When K2VCl6 [Immm] is calculated with r2SCAN+U+rVV10, the c-axis hole effective mass is 2.3 mₑ, the hole effective mass along the a axis is 3.8 mₑ and the b-axis hole effective mass is 4.3 mₑ.

When CsPOS2 [Immm] is calculated with r2SCAN+rVV10, the hole effective mass along the a axis is 0.53 mₑ, the b-axis hole effective mass is 6.7 mₑ and the c-axis hole effective mass is 14 mₑ.

When Ca3Ce2PuN6 [C2/m] is calculated with r2SCAN meta-GGA, the b-axis hole effective mass is 0.84 mₑ, the hole effective mass at 8° from the normal to the bc plane is 2.8 mₑ and the hole effective mass at 8 degrees from the crystallographic c direction is 5.7 mₑ.

We ran r2SCAN+rVV10 on RbLuMgS3 [Cmcm] and found that its b-axis hole effective mass is 1.4 mₑ, its hole effective mass along the a axis is 2.0 mₑ and its c-axis hole effective mass is 11 mₑ.

We ran r2SCAN+rVV10 on Al2Te2BrCl [Cm] and found that its b-axis hole effective mass is 0.25 mₑ, its hole effective mass at 32° from the normal to the ab plane is 2.5 mₑ and its hole mass 9° off [10−1] is 3.7 mₑ.

When (BCl3)(BI2Cl) [Pm] is calculated with r2SCAN+rVV10, the hole effective mass at 7° from the normal to the ab plane is 1.2 mₑ and the effective hole mass along a direction 7° from the a axis is 3.6 mₑ.

When CaGeI4 [C2/m] is calculated with r2SCAN+rVV10, the b-axis hole effective mass is 0.77 mₑ, the hole effective mass at 14° from the normal to the ab plane is 1.0 mₑ and the effective hole mass along a direction 14° from the a axis is 3.1 mₑ.

We ran r2SCAN+rVV10 on RbH2SeI [Pmma] and found that its c-axis hole effective mass is 0.89 mₑ, its b-axis hole effective mass is 1.1 mₑ and its hole effective mass along the a axis is 2.7 mₑ.

We ran r2SCAN meta-GGA on Li4AlRuO6 [C2] and found that its b-axis hole effective mass is 4.1 mₑ, its hole effective mass at 14 degrees from the crystallographic c direction is 7.1 mₑ and its hole effective mass at 14° from the normal to the bc plane is 9.2 mₑ.

We ran r2SCAN meta-GGA on RbCO2N5 [Cc] and found that its c-axis hole effective mass is 22 mₑ.

We ran r2SCAN meta-GGA on LiSrNpO5 [C2/c] and found that its hole mass 11° off [10−1] is 1.5 mₑ, its b-axis hole effective mass is 2.4 mₑ and its hole mass 2° off [101] is 5.6 mₑ.

When YMoB4 [Pbam] is calculated with r2SCAN meta-GGA, the c-axis hole effective mass is 0.23 mₑ, the hole effective mass along the a axis is 0.68 mₑ and the b-axis hole effective mass is 2.2 mₑ.